Simulation summary

Ca-Zr co-doped wurtzite AlN with 16.7% Ca and 16.7% Zr on the cation sites, (0001) film at +3% biaxial strain, one quasi-random Al32Ca8Zr8N48 cell by r2SCAN+rVV10 -> average Born dynamical charge of N transverse to the c axis -2.75 e, average cc component of the Born effective charge tensor of N -2.94 e
3C-SiC, nitrogen–vacancy complex (N<sub>C</sub>–v<sub>C</sub>), 3C polytype, charge 0, spin 1/2, about Cs symmetry, nucleus: C with 4 Si at 1.87 to 1.90 Å, 1.87 Å from the atom with the most spin, mean of 2 alike by PBEsol on HSE06 geometries -> carbon-13 contact hyperfine coupling 17.1 MHz, anisotropic ¹³C HFC A<sub>aniso</sub> (A∥ = A<sub>iso</sub> + 2A_aniso) 4.43 MHz, Voronoi spin population of the atom 0.045 electrons
ligand-exchange reaction Cu(acac)2(g) + Zn(C<sub>2</sub>H<sub>5</sub>)<sub>2</sub>(g) → Cu(C<sub>2</sub>H<sub>5</sub>)(acac)(g) + Zn(C<sub>2</sub>H<sub>5</sub>)(acac)(g), acac: acetylacetonate by PW6B95-D3(BJ)//ωB97X-D3(BJ) (remark: not checked against measurements; the saddle lies below the separated products) -> activation enthalpy at 298 K relative to the separated reactants on the doublet surface -24.1 kJ mol⁻¹
clean Pt(111), 3-hexyne adsorbed, 1.07 nm² cell by optB88-vdW//r2SCAN+rVV10 (remark: not checked against measurements; its electronic state is in doubt) -> energy of molecular adsorption, with negative values meaning bound -2.79 eV
gas-phase reaction BiF3 + H2O → BiF2(OH) + HF by ωB97M-V//PBE0-D3(BJ) (remark: not checked against measurements; the saddle lies below the separated products; the barrier from the reactants' complex may be much higher) -> single-step enthalpy barrier at 298 K from separated reactants 5.5 kJ mol⁻¹, Gibbs free energy of activation at 298 K and 1 bar (one step, relative to separated reactants) 48 kJ mol⁻¹, Gibbs free energy of activation at 500 K and 1 bar (one step, relative to separated reactants) 78 kJ mol⁻¹, Gibbs free energy of activation at 700 K and 1 bar (one step, relative to separated reactants) 108 kJ mol⁻¹
hexagonal Al<sub>3</sub>Y in P6<sub>3</sub>/mmc, stoichiometric crystal by PBEsol + transition-state theory with r2SCAN vibrations (remark: the same calculation in r2SCAN missed its lab check on diffusion in compounds; a lower path may exist) -> E<sub>a</sub> of Al net-transport diffusivity (not tracer) at 300 °C, ∥ c 2.43 eV, log10 D_Al (cm²/s) at 100 °C, ∥ c, net transport, not tracer -33.5, log10 D_Al (cm²/s) at 300 °C, ∥ c, net transport, not tracer -22.0, log10 D_Al (cm²/s) at 400 °C, ∥ c, net transport, not tracer -18.9
surface reaction HCO_ads → CH_ads + O_ads on Rh(111) with 4.0 × 10¹⁴ cm⁻² of preadsorbed C, 1.01 nm² cell by harmonic transition-state theory on RPBE//rev-vdW-DF2 (remark: the layer rearranges into a higher form than its reference, and a lower one may exist) -> log10(k<sub>1</sub>/s⁻¹), forward step, T = 200 °C -3.7, log10(k<sub>1</sub>/s⁻¹), forward step, T = 300 °C -0.8, log10(k<sub>1</sub>/s⁻¹), forward step, T = 400 °C 1.2, log10 of the reverse reaction rate per site in s⁻¹ at unit coverages and 300 °C -0.1
bare TiN(100) surface, (2,4-dimethylpentadienyl)(ethylcyclopentadienyl)ruthenium adsorbed on a full inhibitor layer of trimethoxy(propyl)silane (bound by Si(nPr)(OMe)3 → SiC5H13O2* + CH3O*; 1.7 per nm²), less one molecule per cell,, 1.78 nm² cell, gas at 10 Pa by transition-state theory on rev-vdW-DF2//r2SCAN+rVV10 (remark: not checked against measurements; its electronic state is in doubt; with estimated vibrations) -> log10 of the equilibrium fractional coverage by the intact molecule at 250 °C, ignoring reactions -7.9
gaseous SiF4(py)⁻, doublet, anion of: tetrafluoro(pyridine)silicon by ωB97X-D3(BJ) -> net atomic charge of silicon in the Hirshfeld scheme 0.49 e, net charge on each F atom from Hirshfeld population analysis -0.27 e, Hirshfeld charge on the pyridine ligand -0.42 e, Hirshfeld spin on Si 0.03, Hirshfeld N<sub>α</sub> − N<sub>β</sub> for each F atom 0.00, Hirshfeld spin population on the pyridine ligand 0.96
amorphous oxide of In and Zn in the atomic ratio 1:3, O atom (of a hydroxyl; neighbours Zn at 2.03 Å (which has 4 O), Zn at 2.04 Å (4 O), Zn at 2.09 Å (4 O); H at 1.003 Å; 1.0 Å from the defect) at interstitial H (charge +1; as a hydroxyl; nearest metals Zn at 2.3 Å, Zn at 2.4 Å, Zn at 2.4 Å, Zn at 2.6 Å and Zn at 2.6 Å) by HSE06 ΔSCF on r2SCAN geometries (remark: a learned potential made the glass; without the cell's charged background, about 0.2 eV higher per unit of positive charge) -> O 1s binding energy relative to the average for oxygen in the defect-free film 1.40 eV
amorphous In-Ga-Zn oxide (In:Ga:Zn = 1:2:1), Ga atom (with a share of the trapped electrons; neighbours O at 1.89, 1.91 and 1.95 Å; nearest metal In at 2.64 Å; 1.43 Å from the defect) at an O vacancy (charge 0; the missing O was bonded to 1 In and 2 Ga; nearest metals Ga at 1.4 Å, In at 1.7 Å, Ga at 2.9 Å, Zn at 3.3 Å and Ga at 3.4 Å) by DFT (r2SCAN) (remark: such values missed their lab check; a learned potential made the glass) -> gallium-71 quadrupolar coupling C_Q -16.2 MHz, EFG asymmetry parameter η 0.34
InGaZnO4 in P2/m, Sn on Ga's site next to a vacancy of Zn, Ga and Zn ordered in rows, charge -1 by DFT (r2SCAN) (remark: such values missed their lab check, which had only other elements) -> initial-state Ga 2p core-level binding-energy shift relative to the perfect crystal (single atom 2.8 Å from the defect center, lower value of the 2 inequivalent sites at that distance) -0.59 eV, initial-state Ga 2p core-level shift (CLS, binding-energy scale) from pristine bulk for one atom in the shell 2.8 Å from the defect center, higher in value of the shell's 2 site classes -0.24 eV, initial-state Zn 2p core-level binding-energy shift relative to the perfect crystal (single atom 2.8 Å from the defect center, lower value of the 2 inequivalent sites at that distance) -0.54 eV, initial-state Zn 2p core-level shift (CLS, binding-energy scale) from pristine bulk for one atom in the shell 2.8 Å from the defect center, higher in value of the shell's 2 site classes -0.22 eV, initial-state ΔBE(Ga 2p) vs. defect-free crystal (single atom at r = 3.6 Å from defect center) -0.49 eV, initial-state ΔBE(Ga 2p) vs. defect-free crystal (single atom at r = 3.7 Å from defect center) -0.51 eV